- monoclinic ordered Zr0.5Ti0.5Te2 (C2/m, monoclinic): r2SCAN+rVV10 elastic constant (C46) -2.8 GPa
- K2MnF4 (I4/mmm): r2SCAN+U elastic constant (C11) 92.3 GPa, elastic constant (C12) 21.8 GPa, elastic constant (C13) 30.0 GPa, elastic constant (C33) 89.4 GPa, elastic constant (C44) 16.7 GPa, elastic constant (C66) 17.0 GPa